Calculated properties

r2SCAN predicts that PtCuBe (Cmcm) has a theoretical density of 12.82 g/cm^3, a decomposition energy (negative if stable) of 50 meV per atom and a density of states at the Fermi level of 0.29 per eV per atom.

r2SCAN predicts that Ca2NiTiO6 (C2/m) has a theoretical density of 4.48 g/cm^3, a decomposition energy (negative if stable) of 42 meV per atom and a crystal binding energy relative to isolated atoms of 5.70 eV/atom.

r2SCAN+D3 predicts that SbCl3 (Pnma, No. 62) has a theoretical density of 3.28 g/cm^3 and a decomposition energy (negative if stable) of -284 meV per atom. In experiments on it, the density is 3.1 g/cm³ (298 K).

PBEsol predicts that Sr2AlSiC6 (P-6m2, No. 187) has a theoretical density of 3.33 g/cm^3 and a density of states at the Fermi level of 0.25 per eV per atom.

r2SCAN predicts that Pb2HfSnO6 (R3, No. 146) has a theoretical density of 9.65 g/cm^3 and a decomposition energy (negative if stable) of 34 meV per atom.

r2SCAN predicts that MgGe(PO4)2 (C2/m, No. 12) has a theoretical density of 3.80 g/cm^3, a decomposition energy (negative if stable) of 29 meV per atom and a crystal binding energy relative to isolated atoms of 5.30 eV/atom.

r2SCAN gives CsAgTe (P63/mmc, No. 194) a theoretical density of 5.39 g/cm^3, a decomposition energy (negative if stable) of -47 meV per atom and a crystal binding energy relative to isolated atoms of 2.73 eV/atom.

r2SCAN gives HfNbWMo3 (P4mm, No. 99) a theoretical density of 12.21 g/cm^3, a decomposition energy (negative if stable) of 46 meV per atom, a crystal binding energy relative to isolated atoms of 6.37 eV/atom and a density of states at the Fermi level of 0.51 per eV per atom.

r2SCAN gives HgSn7 (P6/mmm) a theoretical density of 7.93 g/cm^3, a decomposition energy (negative if stable) of 137 meV per atom, a crystal binding energy relative to isolated atoms of 2.77 eV/atom and a density of states at the Fermi level of 0.48 per eV per atom.

PBEsol predicts that Nb6HgIn (Pm-3, No. 200) has a theoretical density of 10.04 g/cm^3 and a density of states at the Fermi level of 1.48 per eV per atom.

r2SCAN+D4 predicts that YBiO2Cl2 (P21/m, No. 11) has a theoretical density of 6.04 g/cm^3 and a decomposition energy (negative if stable) of -6 meV per atom.

r2SCAN gives NaTiO(BO3) (P-6c2, No. 188) a theoretical density of 3.02 g/cm^3, a decomposition energy (negative if stable) of 61 meV per atom and a crystal binding energy relative to isolated atoms of 6.10 eV/atom.

r2SCAN predicts that CuZn(CN)3 (Ima2, No. 46) has a theoretical density of 1.83 g/cm^3, a decomposition energy (negative if stable) of 322 meV per atom and a crystal binding energy relative to isolated atoms of 5.08 eV/atom.

r2SCAN gives Li3C (C2/m) a theoretical density of 0.93 g/cm^3, a crystal binding energy relative to isolated atoms of 3.04 eV/atom and a density of states at the Fermi level of 0.23 per eV per atom.

r2SCAN+rVV10 gives anti-Ruddlesden-Popper Ba4Sb2O (I4/mmm) a theoretical density of 5.35 g/cm^3, a decomposition energy (negative if stable) of -62 meV per atom and a crystal binding energy relative to isolated atoms of 4.29 eV/atom.

r2SCAN+rVV10 predicts that SeO2 (P212121, No. 19) has a theoretical density of 4.26 g/cm^3 and a crystal binding energy relative to isolated atoms of 3.53 eV/atom. As measured, SeO2 (selenolite, tetragonal, P42/mbc) has a density of 4.161 g/cm³ (299 K, X-ray diffraction).

r2SCAN+rVV10 predicts that BaNH (I4mm) has a theoretical density of 4.92 g/cm^3, a decomposition energy (negative if stable) of -82 meV per atom and a crystal binding energy relative to isolated atoms of 3.91 eV/atom.

r2SCAN gives LiTa2N3 (Immm, No. 71) a theoretical density of 11.42 g/cm^3, a decomposition energy (negative if stable) of 45 meV per atom, a crystal binding energy relative to isolated atoms of 6.61 eV/atom and a density of states at the Fermi level of 0.26 per eV per atom.

r2SCAN gives LuBi(BO3)2 (R-3) a theoretical density of 6.88 g/cm^3, a decomposition energy (negative if stable) of 11 meV per atom and a crystal binding energy relative to isolated atoms of 6.25 eV/atom.

r2SCAN+D3 predicts that Li3NbS4 (P-43m, No. 215) has a theoretical density of 1.90 g/cm^3. In experiments on Li3NbS4 (rock salt), the density is 2.92 g/cm³ (powder, mechanochemically prepared, may contain amorphous phase, gas pycnometry).

r2SCAN+rVV10 predicts that BrCl (Cmcm, No. 63) has a theoretical density of 3.41 g/cm^3, a decomposition energy (negative if stable) of -10 meV per atom and a crystal binding energy relative to isolated atoms of 1.53 eV/atom.

r2SCAN gives YScAs2 (R-3m, No. 166) a theoretical density of 5.22 g/cm^3, a crystal binding energy relative to isolated atoms of 5.16 eV/atom and a density of states at the Fermi level of 0.094 per eV per atom.

r2SCAN gives LaPb2 (Cmmm, No. 65) a theoretical density of 9.78 g/cm^3, a decomposition energy (negative if stable) of -2 meV per atom, a crystal binding energy relative to isolated atoms of 3.85 eV/atom and a density of states at the Fermi level of 0.58 per eV per atom.

r2SCAN+D4 gives TaNbNF7 (P21, No. 4) a theoretical density of 4.68 g/cm^3.

r2SCAN gives NaSbTe2 (R-3m, No. 166) a theoretical density of 5.24 g/cm^3, a decomposition energy (negative if stable) of -27 meV per atom and a crystal binding energy relative to isolated atoms of 2.58 eV/atom. In experiments on NaSbTe2 (cubic, Fm-3m), the density is 5.24 g/cm³ (X-ray density, metastable, quenched).

r2SCAN gives LiOH (P4/nmm, No. 129) a theoretical density of 1.51 g/cm^3, a decomposition energy (negative if stable) of -74 meV per atom and a crystal binding energy relative to isolated atoms of 3.89 eV/atom. Experiment gives it a density of 1.5 g/cm³ (298 K) and a cohesive energy of 1111.1 kJ/mol (298 K).

r2SCAN+rVV10 gives BiTeI (P3m1, No. 156) a theoretical density of 6.64 g/cm^3, a decomposition energy (negative if stable) of -32 meV per atom and a crystal binding energy relative to isolated atoms of 2.55 eV/atom. In experiments on it, the density is 6.91 g/cm³ (experimental density).

r2SCAN+D4 gives TiO(SO4) (Cc, No. 9) a theoretical density of 3.21 g/cm^3 and a decomposition energy (negative if stable) of 23 meV per atom. In experiments on TiO(SO4) (orthorhombic, Pmn21), the density is 2.96 g/cm³.

r2SCAN+rVV10 gives LaCoBe2 (Cmmm) a theoretical density of 5.25 g/cm^3, a crystal binding energy relative to isolated atoms of 4.06 eV/atom and a density of states at the Fermi level of 0.54 per eV per atom.

PBEsol gives Mo2CH (I41/amd, No. 141) a theoretical density of 8.99 g/cm^3 and a density of states at the Fermi level of 0.44 per eV per atom.

r2SCAN predicts that Bi2TiO5 (Cmc21) has a theoretical density of 7.30 g/cm^3, a decomposition energy (negative if stable) of 13 meV per atom and a crystal binding energy relative to isolated atoms of 5.00 eV/atom.

r2SCAN gives Li2PdGa (F-43m) a theoretical density of 5.71 g/cm^3, a decomposition energy (negative if stable) of -22 meV per atom, a crystal binding energy relative to isolated atoms of 3.06 eV/atom and a density of states at the Fermi level of 0.34 per eV per atom.